Computed values

Task: estimate the r2SCAN+rVV10 result for Be substituting for Ge in β-Ge3N4 (space group P63/m) (1 in 18).
Answer: net spin moment of the cell 2 μB and largest spin moment on one atom 0.570 μB

Q: What does r2SCAN give for a neutral Zn-on-Ga antisite defect (next to 2 N) in Zn3Ga2Si3N8 (space group Cmm2, #35) (32-atom cell) (remark: doubtful)?
A: The net spin moment of the cell is 0.333 μB and the largest spin moment on one atom is 0.134 μB.

Q: What does PBEsol give for a neutral In vacancy (4-fold site) in Ba2In2O5 (space group Pmm2) (36-atom cell) (remark: doubtful: the moment doesn't fit the electron count, so bands are partly filled on this k-mesh)?
A: The net spin moment of the cell is 2.556 μB and the largest spin moment on one atom is 0.365 μB.

Q: What does PBEsol+D3(BJ) give for a neutral As monovacancy (8-fold site) in strontium cadmium arsenide (Sr2CdAs2) (space group Cmc2_1, #36) (30-atom cell) (remark: doubtful: a missing or small moment may come from starting with too little spin, or none)?
A: The net spin moment of the cell is 0.000 μB and the largest spin moment on one atom is 0.000 μB.

Q: What does PBEsol+D3(BJ) give for Si replacing As (site 1 of 3) in Ga5PAs3Sb (space group R3m, #160) (1 in 12) (remark: doubtful)?
A: The net spin moment of the cell is 0.380 μB and the largest spin moment on one atom is 0.028 μB.

Q: What does DSH give for P replacing S in SrCuSF (space group P4/nmm, #129) (1 in 8) (remark: doubtful)?
A: The net spin moment of the cell is 1 μB.

Q: What does r2SCAN+D3(BJ)-ATM give for S replacing P in Ga3AlPAs3 (space group P3m1, #156) (1 in 4) (remark: doubtful)?
A: The net spin moment of the cell is 0.442 μB and the largest spin moment on one atom is 0.037 μB.

Q: What does PBEsol0 give for As replacing Se (site 1 of 3) in Hg2Zn6S5Se3 (space group R3m, #160) (1 in 9) (remark: doubtful)?
A: The net spin moment of the cell is 0.000 μB and the largest spin moment on one atom is 0.060 μB.

Q: What does PBEsol give for Sn substituting for Sb (site 2 of 2) in RbKSb2S4 (space group C2) (1 in 8)?
A: The net spin moment of the cell is 1 μB and the largest spin moment on one atom is 0.163 μB.

Q: What does r2SCAN+rVV10 give for a neutral Sb monovacancy in full-Heusler Ba2AuSb (32-atom cell) (remark: doubtful)?
A: The net spin moment of the cell is 0.236 μB and the largest spin moment on one atom is 0.015 μB.

Task: estimate the PBEsol result for Nb replacing Zn in ZnSiO3 (space group Ibam, #72) (25% Nb) (remark: doubtful: the moment doesn't fit the electron count, so bands are partly filled on this k-mesh).
Answer: net spin moment of the cell 2.781 μB and largest spin moment on one atom 1.300 μB

Task: estimate the mBEEF result for C substituting for Se (3-fold site) in rhombohedral Bi2Se3 (space group R-3m) (4.76% C) (remark: doubtful: the moment doesn't fit the electron count, so bands are partly filled on this k-mesh).
Answer: net spin moment of the cell 1.824 μB and largest spin moment on one atom 0.471 μB

Task: estimate the r2SCAN result for Sn replacing Bi in lanthanum bismuth aluminum oxide (LaBiAl2O6) (space group R3, #146) (1 in 4).
Answer: net spin moment of the cell 1 μB and largest spin moment on one atom 0.234 μB

Task: estimate the LDA+U result for Ni replacing Hf in Th3P4-type Hf3N4 (1 in 12).
Answer: net spin moment of the cell 0.004 μB and largest spin moment on one atom 0.002 μB

Q: What does AM05 give for Ge substituting for As in Cd3AsI3 (space group Pm) (1 in 4) (remark: doubtful)?
A: The net spin moment of the cell is 0.332 μB and the largest spin moment on one atom is 0.106 μB.

Task: estimate the PBEsol+D3(BJ) result for a neutral I monovacancy in H6CdI2C2N2O2 (space group P-1, #2) (30-atom cell).
Answer: net spin moment of the cell 1 μB and largest spin moment on one atom 0.213 μB

Q: What does r2SCAN+rVV10 give for a neutral Pb-on-In antisite in a sheet of In2PbF4 (28-atom cell) (remark: doubtful)?
A: The net spin moment of the cell is 0.333 μB and the largest spin moment on one atom is 0.040 μB.

Q: What does BEEF-vdW give for a neutral Ac monovacancy in LiAcSbH (space group P3m1, #156) (32-atom cell) (remark: doubtful: the moment doesn't fit the electron count, so bands are partly filled on this k-mesh)?
A: The net spin moment of the cell is 0.524 μB and the largest spin moment on one atom is 0.065 μB.

Task: estimate the DD-RSH-CAM result for Re replacing Sn in Sn6SiO8 (space group I-4m2, #119) (1 in 12).
Answer: net spin moment of the cell 1 μB and largest spin moment on one atom 1.024 μB

Task: estimate the r2SCAN result for Hf replacing Zn in chalcopyrite ZnSiAs2 (25% Hf) (remark: doubtful: the moment doesn't fit the electron count, so bands are partly filled on this k-mesh).
Answer: net spin moment of the cell 1.459 μB and largest spin moment on one atom 0.575 μB

Q: What does r2SCAN give for cobalt antimonide (Co17Sb) (space group P-6m2, #187) (far pair) (remark: doubtful)?
A: The net spin moment of the cell is 59.35 μB.

Q: What does r2SCAN+D3(BJ)-ATM give for Re replacing Sn in kesterite-type Cu2ZnSnSe4 (1 in 5)?
A: The net spin moment of the cell is 1.048 μB and the largest spin moment on one atom is 0.576 μB.

Q: What does AM05 give for Se replacing Cu in rhombohedral ScCuO2 (1 in 7)?
A: The net spin moment of the cell is 0.986 μB and the largest spin moment on one atom is 0.343 μB.

Q: What does vdW-DF-cx give for a neutral Cd monovacancy in cadmium gallium oxide (CdGa2O4) (space group P-42m, #111) (28-atom cell)?
A: The net spin moment of the cell is 2 μB and the largest spin moment on one atom is 0.430 μB.

Task: estimate the r2SCAN+rVV10 result for Fe replacing Si in hafnium platinum silicide (HfPtSi) (space group Pnma, #62) (1 in 8) (remark: doubtful: the moment doesn't fit the electron count, so bands are partly filled on this k-mesh).
Answer: net spin moment of the cell 2.12 μB and largest spin moment on one atom 2.516 μB

Task: estimate the PBEsol result for Pb substituting for Sb (9-fold site) in CaCo6Sb4 (space group P-6m2) (1 in 12) (remark: doubtful).
Answer: net spin moment of the cell 2.804 μB and largest spin moment on one atom 0.226 μB

Task: estimate the r2SCAN+D3(BJ)-ATM result for a neutral Mg-on-Hf antisite defect in magnesium hafnium oxide (MgHfO3) (space group R-3, #148) (70-atom cell).
Answer: net spin moment of the cell 2 μB and largest spin moment on one atom 0.384 μB

Task: estimate the r2SCAN result for Pt replacing Fe in ZrTiFe2Ir2Al2 (space group P-4m2, #115) (1 in 8) (remark: doubtful).
Answer: net spin moment of the cell 2 μB and largest spin moment on one atom 1.462 μB

Q: What does mTASK give for P replacing S (site 1 of 6) in hafnium zirconium titanium sulfide (HfZrTiS6) (space group P3m1, #156) (1 in 24) (remark: doubtful: the moment doesn't fit the electron count, so bands are partly filled on this k-mesh)?
A: The net spin moment of the cell is 0.556 μB and the largest spin moment on one atom is 0.124 μB.

Q: What does PBEsol give for a neutral Rb vacancy in RbAlC2O6 (space group R-3) (40-atom cell)?
A: The net spin moment of the cell is 1 μB and the largest spin moment on one atom is 0.043 μB.

Q: What does PBEsol give for W replacing U in yttrium uranium oxide (YUO4) (space group I4_1/amd, #141) (1 in 4)?
A: The net spin moment of the cell is 4 μB and the largest spin moment on one atom is 0.933 μB.

Task: estimate the r2SCAN+rVV10 result for Fe replacing Ni in rubidium cobalt nickel sulfide (Rb2Co2NiS4) (space group Fmmm, #69) (1 in 4).
Answer: net spin moment of the cell 10 μB and largest spin moment on one atom 2.173 μB